Calculated properties

Q: What does r²SCAN give for the (100) surface plane of CaLa2As2 (space group P4/mbm) (t_film = 12.0 Å)?
A: The average nearest-neighbor distance ⟨d_NN⟩ is 2.977 Å, the geometric slab thickness excluding atomic radii is 10.43 Å and the shortest interatomic distance d_min is 2.900 Å.

Task: estimate the HSE06+D3(BJ) result for the neutral V_Se defect (site 2 of 3) in TaSn4S7Se3 (space group P3m1) (45-site supercell).
Answer: density of states within about 0.4 eV of the Fermi energy 0.142 states/eV per atom

Task: estimate the sX-LDA result for an atomically thin sheet of ordered MoTe0.25Se0.5S1.25 (remark: doubtful: it includes the strain energy of another functional's geometry).
Answer: ΔE_mix vs. isostructural 2D Mo2SeS3 and 2D Mo2Te3Se -1.419 meV per atom

Q: What does HSE give for the (110) surface of GaSnBi (space group I4mm) (12.2 Å film)?
A: The work function is 4.0 eV.

Q: What does HSE give for Mg3ScNi4 (space group P4/mmm) (remark: doubtful: it includes the strain energy of another functional's geometry)?
A: The heat of formation is -0.2 eV atom⁻¹.

Q: What does SevenNet-0 (machine-learned potential) give for the (100) surface plane of ZrRhAg2 (space group I4/mmm) (t_film = 7.6 Å)?
A: The surface energy is 1.4 J/m².

Task: estimate the r2SCAN+rVV10 result for the (11-20) surface of MgSc2MnO6 (space group R-3) (7.9 Å film).
Answer: calculated band-gap energy 1.6 eV

Q: What does WC give for BaCuSO (space group Pmmm) (remark: doubtful: it includes the strain energy of another functional's geometry)?
A: The energy of mixing ΔE_mix (reference states: BaCuO2 and BaCuS2, both in space group P4/mmm) is 204.0 meV per atom.

Q: What does GGA-PBEsol give for the neutral V_O defect in BaMnWO6 (space group P312) (27-atom cell, μ_i = μ_i(pure element))?
A: The E_form is 3.4 eV.

Q: What does HSE06+D3(BJ) give for the neutral Si_Ge defect (site 2 of 2) in ordered Ge0.75Si0.25C (space group P-6m2) (32-site supercell)?
A: The calculated maximum bandgap in the neighbourhood of the Fermi energy is 2.274 eV and the calculated HOMO-LUMO gap is 2.274 eV.

Task: estimate the r2SCAN+D3(BJ) result for a sheet of NbSe5 (space group Cmcm) (1 layer).
Answer: density of states within about 0.2 eV of the Fermi energy 0.285 states/eV per atom

Task: estimate the EAM (force field) result for the (11-20) surface plane of Ag3Cu (space group P-6m2) (t_film = 8.4 Å).
Answer: surface energy 1.0 J/m²

Q: What does r²SCAN give for Ta substituting for Ge in Ge2N2O (space group Cm) (1 in 12) (remark: doubtful)?
A: The maximum site-projected spin moment is 0.343 Bohr magnetons.

Task: estimate the EAM (force field) result for PtAgCu2 (space group P4/mmm) (remark: doubtful: it relaxed to a cell whose proportions differ from the given one's by over 8%).
Answer: bulk modulus K 132 GPa

Q: What does r²SCAN give for the N_P defect in IrPTe (space group Pbca) (1 of 8 replaced)?
A: The energy of substitution is 3.6 eV.

Q: What does r²SCAN give for the Nb_Au defect in A15 Ta3Au (25% Nb-doped)?
A: The a-axis length is 5.228 Å, the average distance from the dopant site to its 12 nearest neighbors is 2.876 Å and the ΔV/V (per-atom volumes) is 1.112 %.